[r²SCAN molecular dynamics] monoclinic-phase HfO2(-111) without adsorbates, recoil ejection of O from the surface, kick 25° from the outward normal at a random open azimuth to the O atom, which has 2 O-Hf bonds to the surface and is outermost, 1.31 nm² cell at 0 K, one trajectory after a recoil of 11.14 eV: peak pull-back force F_max(O) = 5.87 eV/Å, oxygen height increase Δh at peak force = 0.64 angstrom, polar angle of the outgoing velocity as the O comes free = 38 deg, kinetic energy of O parallel to the surface at the moment of escape = 0.65 eV, slab kinetic energy at the moment of O escape = 0.23 eV, max atomic displacement (slab atoms, at the time of O escape) = 0.20 angstrom
[r²SCAN molecular dynamics] rearranged form of α-cristobalite SiO2(101) with NH2, recoil ejection of O from the surface, 12.33 eV O recoil perpendicular to and away from the surface, site 2.29 Å below the outermost atom, 2 O–Si surface bonds, cell area 1.63 nm², 0 K, one run: peak pull-back force F_max(O) = 7.43 eV/Å, oxygen height increase Δh at peak force = 0.98 angstrom, polar angle of the outgoing velocity as the O comes free = 18 deg, kinetic energy of O parallel to the surface at the moment of escape = 0.12 eV, slab kinetic energy at the moment of O escape = 1.91 eV, max atomic displacement (slab atoms, at the time of O escape) = 0.89 angstrom
[r²SCAN molecular dynamics] initially bare TiN(100), then modified (N replaced by 2 O: 8.4 per nm²), recoil ejection of O from the surface, individual trajectory of oxygen recoiling perpendicularly outward from the very top of the slab, initial kinetic energy 11.01 eV, 2 O–Ti bonds to the surface, 0 K, 0.71 nm² cell: peak pull-back force F_max(O) = 5.84 eV/Å, oxygen height increase Δh at peak force = 0.98 angstrom, polar angle of the outgoing velocity as the O comes free = 12 deg, kinetic energy of O parallel to the surface at the moment of escape = 0.05 eV, slab kinetic energy at the moment of O escape = 0.78 eV, max atomic displacement (slab atoms, at the time of O escape) = 0.29 angstrom
[r²SCAN molecular dynamics] bare α-Al2O3(1-102), recoil ejection of O from the surface, individual trajectory of oxygen recoiling perpendicularly outward from the very top of the slab, initial kinetic energy 11.69 eV, 3 O–Al bonds to the surface, 0 K, 1.22 nm² cell: peak pull-back force F_max(O) = 5.57 eV/Å, oxygen height increase Δh at peak force = 1.07 angstrom, polar angle of the outgoing velocity as the O comes free = 21 deg, kinetic energy of O parallel to the surface at the moment of escape = 0.11 eV, slab kinetic energy at the moment of O escape = 0.80 eV, max atomic displacement (slab atoms, at the time of O escape) = 0.40 angstrom
[r²SCAN molecular dynamics] monoclinic-phase ZrO2(-111) without adsorbates, recoil ejection of O from the surface, 10.53 eV O recoil perpendicular to and away from the surface, site 0.45 Å below the outermost atom, 3 O–Zr surface bonds, cell area 1.33 nm², 0 K, one run: peak pull-back force F_max(O) = 5.44 eV/Å, oxygen height increase Δh at peak force = 1.07 angstrom, polar angle of the outgoing velocity as the O comes free = 16 deg, kinetic energy of O parallel to the surface at the moment of escape = 0.07 eV, slab kinetic energy at the moment of O escape = 0.35 eV, max atomic displacement (slab atoms, at the time of O escape) = 0.28 angstrom
[r²SCAN molecular dynamics] clean (100) surface of MgO, recoil ejection of O from the surface, kick 25° from the outward normal at a random open azimuth to the O atom, which has 5 O-Mg bonds to the surface and is outermost, 1.41 nm² cell at 0 K, one trajectory after a recoil of 13.17 eV: peak pull-back force F_max(O) = 3.96 eV/Å, oxygen height increase Δh at peak force = 1.64 angstrom, polar angle of the outgoing velocity as the O comes free = 38 deg, kinetic energy of O parallel to the surface at the moment of escape = 0.96 eV, slab kinetic energy at the moment of O escape = 0.62 eV, max atomic displacement (slab atoms, at the time of O escape) = 0.59 angstrom
[r²SCAN molecular dynamics] surface obtained by adding 7.1 O atoms per nm² to bare W(110), recoil ejection of O from the surface, individual trajectory of oxygen recoiling perpendicularly outward from the very top of the slab, initial kinetic energy 7.773 eV, 3 O–W bonds to the surface, 0 K, 0.85 nm² cell: peak pull-back force F_max(O) = 5.62 eV/Å, oxygen height increase Δh at peak force = 0.71 angstrom, polar angle of the outgoing velocity as the O comes free = 11 deg, kinetic energy of O parallel to the surface at the moment of escape = 0.02 eV, slab kinetic energy at the moment of O escape = 0.16 eV, max atomic displacement (slab atoms, at the time of O escape) = 0.14 angstrom